First-principles data

Calculations on the reaction Ru(EtCp)(dmpd)* → Ru(EtCp)* + dmpd* on Ru(10-15) precovered with 5.9 O per nm² (1.69 nm² cell, dmpd: 2,4-dimethylpentadienyl) with harmonic transition-state theory on optB88-vdW//rev-vdW-DF2 (remark: the same calculation in rev-vdW-DF2 missed its lab check on clean surfaces' barriers; the layer rearranges into a higher form than its reference, and a lower one may exist; the barrier may be far too high, as the path may not begin at the reactant's lowest pose; the search may have missed a lower arrangement of the layer; may be too fast, as any rise to the separated fragments isn't counted) yield a log10 k$_f$(200 °C) in s⁻¹ of 5.3, a log10 k$_f$(300 °C) in s⁻¹ of 6.7 and a log10 k$_f$(400 °C) in s⁻¹ of 7.6.

With harmonic transition-state theory on rev-vdW-DF2, we obtain for *RhH(CO) → *Rh(CO) + *H over Rh(111) (remark: this method missed its lab check on barriers; a ligand is bound by another atom than usual) a log10 k$_f$(200 °C) in s⁻¹ of 11.4, a log10 k$_f$(300 °C) in s⁻¹ of 11.8 and a log10 k$_f$(400 °C) in s⁻¹ of 12.1.

Calculations on the reaction AlCpI* → Al(Cp)* + I* on Al-terminated NiAl(100) with harmonic transition-state theory on RPBE//rev-vdW-DF2 (remark: an adsorbate's ring lies on the surface, and has nearly left its metal) yield a log10 k$_f$(200 °C) in s⁻¹ of 11.1, a log10 k$_f$(300 °C) in s⁻¹ of 11.3, a log10 k$_f$(400 °C) in s⁻¹ of 11.5 and a base-10 logarithm of the per-site reverse rate constant in s⁻¹ at 300 °C and unit coverages of 8.4.

With harmonic transition-state theory on rev-vdW-DF2, we obtain for the reaction Mo(N(CH3)2)4* → Mo(N(CH3)2)3* + N(CH3)2* on Mo(321) precovered with 13.2 O per nm² (1.67 nm² cell) (remark: this method missed its lab check on clean surfaces' barriers; the layer has a lower arrangement that the search missed) a log10 k$_f$(200 °C) in s⁻¹ of 12.6, a log10 k$_f$(300 °C) in s⁻¹ of 12.6, a log10 k$_f$(400 °C) in s⁻¹ of 12.6 and a log10 of the unblocked reaction probability per gas-surface encounter at 300 °C (no blocking by the layer) of 0.0.

Calculations on the reaction NiCp(NO)* → Ni(Cp)* + NO* on Ni/Si-terminated NiSi(111) precovered with 5.2 CH3 per nm² (cell cross-section 1.16 nm^2) with harmonic transition-state theory on rev-vdW-DF2 (remark: this method missed its lab check on clean surfaces' barriers; the layer rearranges into a higher form than its reference, and a lower one may exist; an adsorbed state may be short-lived; may be too fast, as any rise to the separated fragments isn't counted) yield a log10 k$_f$(200 °C) in s⁻¹ of 8.5, a log10 k$_f$(300 °C) in s⁻¹ of 9.2 and a log10 k$_f$(400 °C) in s⁻¹ of 9.7.

With harmonic transition-state theory on rev-vdW-DF2, we obtain for the elementary step *SiH$_3$CH$_3$ → *SiH$_2$CH$_3$ + *H on Si-terminated C54-TiSi$_2$(111) in the presence of 1.7 preadsorbed C$_6$H$_6$ per nm² (cell cross-section 1.82 nm^2) (remark: this method missed its lab check on clean surfaces' barriers; an adsorbed state may be short-lived) a log10 k$_f$(200 °C) in s⁻¹ of 11.3, a log10 k$_f$(300 °C) in s⁻¹ of 11.5 and a log10 k$_f$(400 °C) in s⁻¹ of 11.7.

With harmonic transition-state theory on rev-vdW-DF2, we obtain for the reaction Co(EtCp)2* + H* → Co(EtCp)* + EtCpH* on Co/Si-terminated CoSi2(110) (EtCpH: 1-ethylcyclopentadiene) (remark: this method missed its lab check on barriers; DFT didn't follow the whole path) a log10 of the forward rate constant in s⁻¹ at 200 °C, per site at unit coverages of -3.8, a log10 of the forward rate constant in s⁻¹ at 300 °C, per site at unit coverages of -0.9, a log10 of the forward rate constant in s⁻¹ at 400 °C, per site at unit coverages of 1.1 and a base-10 logarithm of the per-site reverse rate constant in s⁻¹ at 300 °C and unit coverages of -14.7.

Calculations on *CCHCHCHO → *CCHCHCO + *H over Pt(111) with harmonic transition-state theory on r²SCAN+rVV10//rev-vdW-DF2 (remark: the same calculation in rev-vdW-DF2 missed its lab check on barriers) yield a log10 k$_f$(200 °C) in s⁻¹ of 9.2, a log10 k$_f$(300 °C) in s⁻¹ of 9.9, a log10 k$_f$(400 °C) in s⁻¹ of 10.4 and a base-10 logarithm of the per-site reverse rate constant in s⁻¹ at 300 °C and unit coverages of 4.5.

With harmonic transition-state theory on optB88-vdW//rev-vdW-DF2, we obtain for the H-elimination step cyclo[CCH(O)CH$_2$CH$_2$CCHCH$_2$CH$_2$]* → cyclo[CCCH$_2$CH$_2$CCH(O)CH$_2$CH$_2$]* + H* on an Ir(100) slab (remark: the same calculation in rev-vdW-DF2 missed its lab check on barriers) a log10 k$_f$(200 °C) in s⁻¹ of 10.7, a log10 k$_f$(300 °C) in s⁻¹ of 11.2, a log10 k$_f$(400 °C) in s⁻¹ of 11.5 and a base-10 logarithm of the per-site reverse rate constant in s⁻¹ at 300 °C and unit coverages of 6.6.

Calculations on *HfNCl$_3$ + *H → *HfNCl$_2$ + *HCl on the mixed Hf/N-terminated HfN(100) surface with harmonic transition-state theory on r²SCAN+rVV10//rev-vdW-DF2 (remark: the same calculation in rev-vdW-DF2 missed its lab check on barriers; freeing the products takes more than this barrier; a much lower path may exist; the path's real top is probably higher; only an estimate, as no saddle converged; a reactant or product has no intact minimum) yield a log10 of the forward rate constant in s⁻¹ at 200 °C, per site at unit coverages of -20.2, a log10 of the forward rate constant in s⁻¹ at 300 °C, per site at unit coverages of -14.3 and a log10 of the forward rate constant in s⁻¹ at 400 °C, per site at unit coverages of -10.2.

Calculations on the reaction HI* + O* → OH* + I* on Al/Cu-terminated η2-CuAl(001) (axes b < c < a) with harmonic transition-state theory on optB88-vdW//rev-vdW-DF2 (remark: the same calculation in rev-vdW-DF2 missed its lab check on barriers) yield a log10 of the forward rate constant in s⁻¹ at 200 °C, per site at unit coverages of 9.2, a log10 of the forward rate constant in s⁻¹ at 300 °C, per site at unit coverages of 9.8, a log10 of the forward rate constant in s⁻¹ at 400 °C, per site at unit coverages of 10.3 and a base-10 logarithm of the per-site reverse rate constant in s⁻¹ at 300 °C and unit coverages of -3.0.

Calculations on the loss of one H atom from adsorbed CH$_3$CC to the Al/Ru-terminated RuAl(110) surface, leaving CH$_2$CC* and H* with harmonic transition-state theory on r²SCAN+rVV10//rev-vdW-DF2 (remark: the same calculation in rev-vdW-DF2 missed its lab check on barriers; the slab's lower magnetic state isn't used) yield a log10 k$_f$(200 °C) in s⁻¹ of 6.9, a log10 k$_f$(300 °C) in s⁻¹ of 8.0, a log10 k$_f$(400 °C) in s⁻¹ of 8.8 and a base-10 logarithm of the per-site reverse rate constant in s⁻¹ at 300 °C and unit coverages of 7.2.

With harmonic transition-state theory on r²SCAN+rVV10//rev-vdW-DF2, we obtain for SiBr$_3$CH$_3$* → SiBr$_3$* + CH$_3$* on the Si-terminated TiSi(210) surface (b < c < a) (remark: the same calculation in rev-vdW-DF2 missed its lab check on barriers; only an estimate, as no saddle converged) a log10 k$_f$(200 °C) in s⁻¹ of 2.7, a log10 k$_f$(300 °C) in s⁻¹ of 4.5, a log10 k$_f$(400 °C) in s⁻¹ of 5.8, a base-10 logarithm of the per-site reverse rate constant in s⁻¹ at 300 °C and unit coverages of -0.9 and a log10 of the reactive sticking probability at 300 °C of -5.8.